| formula | symmetry | functional | magnetic moment per atom [μB/atom] |
|---|---|---|---|
| Ac₄NiMn₃O₁₂ | I4₁/a, no. 88 | r2SCAN+U | 0.65 |